Computed values

formula	space group	case	theory	remark	result
hydroxylated monoclinic HfO2(001), with 7.6 bridging OH per nm²	-	surface O atom (bonded to H and 2 Hf, and to Mg of the adsorbate; 0.2 Å above the adsorbate-free surface's top heavy atom) beside the adsorbed product of the step O-H* + MgCp2 → O-Mg(C5H5)* + CpH, coverage 0.95 per nm²	r2SCAN+rVV10	the product may have lower forms	O–H bond length 0.96 Å; shortest O–Hf bond 2.18 Å; largest bonded O–Hf distance 2.37 Å; bond length between surface O and adsorbate Mg 2.03 Å
first intermediate in the aqueous cleavage of the Si-Si bond of SiH(OSiH3)(SiH3)-SiH3 (a cluster model of silicon's native oxide) by NH2O⁻	-	3 further explicit waters, etchant at 1 mol/L, associative path; at this point: adduct	ωB97M-V/SMD//B3LYP-D4	-	WBI(Si–Si_leaving) 0.94; net atomic charge of the silicon centre from intrinsic atomic orbitals 0.71 e; partial charge on the leaving silicon from intrinsic atomic orbital analysis 0.31 e
platinum dialuminide	Fm-3m, cubic	Sb_Pt	optB86b-vdW on r2SCAN geometries	not checked against measurements	solution energy of Sb relative to bulk Sb and bulk Pt 2.45 eV
rhombohedral lanthanum aluminum oxide	-	Cu_Al, overall spin moment 1 μB when the defect charge is -1, 0 μB when it is -2	HISS	such values missed their lab check	ΔE_rel at q = -1, initial geometry q = -2 1.28 eV; Huang–Rhys factor in charge state -1, starting from the geometry of charge state -2 32; effective vibrational quantum ħΩ at charge -1 along the generalized coordinate Q between charge states -1 and -2 35 meV; ΔE_rel at q = -2, initial geometry q = -1 1.25 eV; Huang–Rhys factor in charge state -2, starting from the geometry of charge state -1 32; effective vibrational quantum ħΩ at charge -2 along the generalized coordinate Q between charge states -1 and -2 34 meV
isolated slab with 6 metal-atom layers built from bulk P42/nmc Hf0.5Zr0.5O2 in the (101) orientation	-	indexed on a 3.6 × 3.6 × 5.2 Å cell, Hf and Zr in alternate planes, with 2 H2O taken up on each face, doped with 1 Sr for Hf and 1 O vacancy per 45 Å² cell, dopants in the middle layers	r2SCAN+rVV10	not checked against measurements; sensitive to the arrangement of H; its sign can depend on which middle layer the dopants took	doping-induced change in the vacuum-level step (face with the higher undoped vacuum level minus face with the lower) -0.08 eV
Si0.5Ge0.5(100)-(2×1) with its dimer atoms each bearing one Cl	-	etch step Cl(g) → Cl (on the site's own Ge), with none of the surface's bonds parted, though Ge-Ge is stretched to 3.0 Å (the first reaction of Cl• near the Ge-Si dimer bond of (*Ge)2(*SiCl)GeCl), site Ge initially bonded to Cl (2.16 Å), Ge (2.44 Å), Ge (2.45 Å) and Si (2.47 Å), 1.22 nm² cell	r2SCAN+rVV10	this method missed its lab check on barriers; a structure isn't fully relaxed; another bond may react more easily; its electronic state is in doubt; one random arrangement of the alloy; semilocal DFT tends to lower or remove radicals' barriers; the etchant has already bound at the start; the saddle covers only part of the step; the saddle may be that of another motion	reverse reaction barrier 0.16 eV
aqueous cleavage of the Si-Si bond of Si(OH)-Si at a corner of a ten-atom cage cut from silicon and capped with H, as on a (111) face (a cluster model of silicon) by water (helped by H3PO4)	-	3 additional explicit H₂O, etchant at 1 mol L⁻¹, associative reaction path	LC-ωPBE-D3(BJ)/SMD//B3LYP-D4	this method missed its lab check	complexation free energy at 25 °C (reactant complex minus separated reactants) 6.5 kJ/mol; Gibbs free energy of the first transition state (Si-O bond formation and H transfer) relative to the separated reactants at 25 °C 91.9 kJ/mol; G(first intermediate, adduct) − G(separated reactants) at 25 °C 96.2 kJ/mol; G_rel of intermediate 2 after bond scission and attachment of a new group to the center (25 °C, reference: separated reactants) 119.2 kJ/mol; ΔGPC relative to isolated reactants (T = 25 °C) -39.6 kJ/mol
Si (Fd-3m) with Be on 1.56% of the Si sites (7.7×10²⁰ cm⁻³)	-	periodic array of neutral dopants, at the undoped r2SCAN lattice, no spin-orbit coupling	r²SCAN	not checked against measurements	free-hole density normalized to the dopant density (p/N_dop) 2
BiSbTe3	P2/m	F on Te's site, an ordered alloy, on the 1e site with 2 Sb + 4 Bi neighbours at a mean 3.23 Å	r2SCAN+rVV10 with HSE06 band edges	this method missed its lab check	highest stable charge state 1 e; lower end of the stable charge-state range -1 e
orthorhombic Hf0.5Zr0.5O2(100) slab supported on non-crystalline SiO2	-	Hf atom (bonded to 1 H at 1.96 Å and 6 O at 1.97 to 2.80 Å; bonded to the added H; 1.3 Å into the orthorhombic Hf0.5Zr0.5O2 from the interface) at an O vacancy with added 2 H (charge 0; 0.3 Å into the amorphous SiO2 from the interface) in a stack	r2SCAN ΔSCF on HSE06 geometries	atoms' shifts narrowly missed their lab check; one small model of the interface; the alloy is an ordered stand-in; atoms move off their sites; the frozen core made Hf's shifts 21% too large in test molecules	ΔEB(Hf 4f) relative to the same atom in the defect-free system -0.19 eV
diamond-cubic Ge	Fd-3m	S on Ge's site next to Sn on Ge's site, net spin 1 μB at charge +1 and 0 μB at charge 0	HSE	it has rearranged away from the named sites	(+1/0) donor level above the valence band 0.46 eV; (+1/0) donor level below the conduction band 0.33 eV
amorphous oxide of In and Zn in the atomic ratio 1:3	-	O atom (bonded to 2 In and 2 Zn; 3.69 Å from the defect) at an O vacancy holding one H (charge -1; as H on metal; the missing O was bonded to 1 In and 3 Zn; nearest metals In at 1.7 Å, Zn at 1.9 Å, Zn at 2.0 Å, Zn at 2.2 Å and Zn at 3.1 Å)	LAK on r2SCAN geometries	such values missed their lab check; a learned potential made the glass; it may ionize in a larger cell; metals trap two of the electrons, and in HSE06 such forms are almost never as stable as charge +1	¹⁷O quadrupolar coupling constant C_Q 2.75 MHz
a-Y2O3/a-SiO2 interface with a nearby oxygen vacancy	-	at a depth of 1.3 Å in amorphous SiO2 from interface 1, with 2 Si and 1 Y nearest neighbors	TASK	one site in one model; includes a wider rearrangement of the stack; not converged with the cell's size; the same calculation in HSE06 missed its lab check	+2/0 CTL referenced to the VBM of amorphous Y2O3 1.44 eV
elemental silicon	Fd-3m, cubic	Ru interstitial at the 30° Shockley partial dislocation, Burgers vector 1/6⟨112⟩, line along ⟨110⟩, glide plane (111), core structure: glide set, with its core atoms paired along the line, one defect per 15.4 Å of line	r²SCAN	this method missed its lab check	Eb to the dislocation (Eb > 0 attractive), EF − E_VBM = 0.14 eV 0.45 eV; Eb to the dislocation (Eb > 0 attractive), EF − E_VBM = 0.73 eV 0.57 eV
amorphous oxide of In and Ga in the atomic ratio 2:1	-	O atom (bonded to 3 Ga; 2.76 Å from the defect) at an O vacancy holding one H (charge +1; as H on metal; the missing O was bonded to 2 In and 2 Ga; nearest metals Ga at 1.8 Å, Ga at 2.6 Å, In at 2.7 Å, Ga at 3.5 Å and Ga at 3.5 Å)	r²SCAN	such values missed their lab check; a learned potential made the glass; includes a lasting rearrangement of the glass	¹⁷O quadrupolar coupling constant C_Q 4.80 MHz; quadrupolar asymmetry parameter ηQ 0.10
gallium(III) nitride	-	Si_Ga-Sc_Ga, charge +1, C1 symmetry, local vibrational mode: the 2nd highest of 7, mainly a stretch of N-Si	PBEsol at r2SCAN's lattice	-	harm. freq. 769 cm⁻¹